{"formula": "GeSb2SeTe3", "sg": "Pm, monoclinic", "xc": "r2SCAN+rVV10", "formation energy per atom [eV per atom]": -0.13}
{"formula": "Co2Cs4F2S3Se", "sg": "Cm, monoclinic", "xc": "HSE06", "formation energy per atom [eV per atom]": -1.27}
{"formula": "Au5FePd6", "sg": "Cmmm, orthorhombic", "xc": "PBEsol", "formation energy per atom [eV per atom]": -0.09}
{"formula": "SrPtAuSn2", "sg": "P4/nmm", "xc": "PET-OMAD-S (machine-learned potential)", "formation energy per atom [eV per atom]": -0.71}